Calculated properties

## GaAlAsSb(100) slab (space group Pmm2), 6.3 Å film
r²SCAN results
EA: 4.78 eV

## Ba4PtAg2 (space group C2/m)
PBEsol results
incompressibility: 23 GPa

## MgCd2Se3(10-10) slab (space group P-3m1), 13.7 Å film
HSEsol results
calculated direct band gap: 1.386 eV

## Mn12Co12WGe11 (space group P-62m)
AM05 results
density of electronic states g(E) within roughly 0.4 eV on either side of the Fermi level: 0.856 states/eV per atom
electron spin polarization in an energy window around EF: -14.42 %
largest local spin magnetic moment μ_spin: 2.531 Bohr magnetons

## Fe4RhPt (space group F-43m), neutral Fe-on-Pt antisite, 24-atom cell
r²SCAN results
density of electronic states g(E) within roughly 0.4 eV on either side of the Fermi level: 0.606 states/eV per atom
electron spin polarization in an energy window around EF: -55.85 %
net spin magnetisation per cell: 52.29 Bohr magnetons
largest local spin magnetic moment μ_spin: 3.303 Bohr magnetons

## Mg5Rh6Sn(010) slab (space group Cmmm), 6.6 Å film
r²SCAN+D3(BJ) results
γ_surf: 2.17 J m-2

## Rh4Sn5 (space group Fmmm), neutral Sn-on-Rh antisite (site 3 of 3), 36-atom cell
BEEF-vdW results
density of electronic states g(E) within roughly 0.4 eV on either side of the Fermi level: 0.397 states/eV per atom

## IrPt2, film with its surfaces parallel to the (10-10) planes, about 12 Å thick ({211} on the underlying cubic axes)
LDA results
density of electronic states g(E) within roughly 0.2 eV on either side of the Fermi level: 1.571 states/eV per atom

## Sr2HfSnO6 (space group I4/m)
PBEsol results
remark: without LO-TO splitting
top zone-centre optical mode: 794 cm^-1

## Zn4SeTe2S (space group P1)
LDA results
calculated bandgap energy: 0.79 eV

## HfTi2Se6 (space group P-31m), sheet, 2 layers
rVV10 results
density of electronic states g(E) within roughly 0.2 eV on either side of the Fermi level: 0.272 states/eV per atom

## IrRhNi2Al4, (11-20) film, about 8 Å thick ({110} on the underlying cubic axes), with Ag for the outermost Al
HSE06 results
work function Φ: 4.67 eV